Computed values

We ran HSE06-D3(BJ)//r2SCAN+rVV10 on the reaction APTES → C9H22NO3Si* + H* (by N-H scission, opening one of the surface's Si-O bonds; APTES = (3-aminopropyl)triethoxysilane) on methylated amorphous SiO2 (a model of SiOCH), with 2.8 Si-CH3 and 1.4 OH per nm² (1.45 nm² cell) (remark: r2SCAN+rVV10 missed its lab check on barriers; one patch of a glass that a learned potential made; the slab may have a lower form) and found that its barrier height measured from the adsorbed state is 1.33 eV and its E_TS relative to the separated reactants is -0.22 eV. We ran RPBE//r2SCAN+rVV10 on the etch step (*Si)2(*SiH)SiF + HF(g) + H2O(g) → (*Si)(*SiH)SiF2 + *SiH + H2O(g) (HF breaking the Si-Si back bond, with H2O as the proton's relay; biaxially strained by -2%) on dimerized Si(100)-(2×1) with one terminal Si-H bond per dimer atom (computational cell spanning 1.14 nm² in the surface plane) (remark: r2SCAN+rVV10 missed its lab check on barriers; a higher saddle may lie on the way; the saddle covers only a later part of the step) and found that its barrier height ΔE‡ above the adsorbed pre-reaction complex is 1.60 eV and its TS energy relative to isolated reactants is 1.37 eV.